{"compound": "InKS", "space_group": "Cmcm", "system": "(001) facet, 12.0 Å thick", "method": "r²SCAN", "surface energy γ [J/m²]": 0.22}
{"compound": "H4K2Pt", "space_group": "P4_2/mnm", "system": "(100) facet, 8.3 Å thick", "method": "LDA", "remark": "doubtful: it includes the strain energy of another functional's geometry", "surface energy γ [J/m²]": 0.27}
{"compound": "Au3Pd4Ti4", "space_group": "I4/mmm", "system": "(101) facet, 9.9 Å thick", "method": "r²SCAN", "surface energy γ [J/m²]": 2.20}
{"compound": "Co5Mn6Ni", "space_group": "Immm", "system": "(001) facet, 6.0 Å thick", "method": "BEEF-vdW", "remark": "doubtful: it includes the strain energy of another functional's geometry", "surface energy γ [J/m²]": 2.48}
{"compound": "Al2O6PbZr", "space_group": "P-3m1", "system": "(11-20) facet, 3.4 Å thick", "method": "HISS+SOC", "remark": "doubtful: it includes the strain energy of another functional's geometry", "surface energy γ [J/m²]": 0.36}
{"compound": "Cu4MoPt5", "space_group": "P4/mmm", "system": "(101) facet, 8.2 Å thick", "method": "HSE06", "remark": "doubtful: it includes the strain energy of another functional's geometry", "surface energy γ [J/m²]": 2.02}
{"compound": "Au2BiSn", "space_group": "P-6m2", "system": "(11-20) facet, 8.9 Å thick", "method": "HISS", "remark": "doubtful: it includes the strain energy of another functional's geometry", "surface energy γ [J/m²]": 0.58}
{"compound": "AuMoV2", "space_group": "P4/nmm", "system": "(100) facet, 9.2 Å thick", "method": "HSE06", "remark": "doubtful: it includes the strain energy of another functional's geometry", "surface energy γ [J/m²]": 2.41}
{"compound": "TaTi2", "space_group": "P6/mmm", "system": "(10-11) facet, 9.1 Å thick", "method": "HSEsol", "remark": "doubtful: it includes the strain energy of another functional's geometry", "surface energy γ [J/m²]": 2.55}
{"compound": "AgBaPdSr", "space_group": "F-43m", "system": "(110) facet, 16.2 Å thick", "method": "PBEsol", "surface energy γ [J/m²]": 0.49}
{"compound": "RuScTa2", "space_group": "Immm", "system": "(010) facet, 4.5 Å thick", "method": "HSE06", "remark": "doubtful: it includes the strain energy of another functional's geometry", "surface energy γ [J/m²]": 2.12}
{"compound": "CuSnZr", "space_group": "P6_3mc", "system": "(11-20) facet, 4.4 Å thick", "method": "r2SCAN+D3(BJ)-ATM", "surface energy γ [J/m²]": 1.56}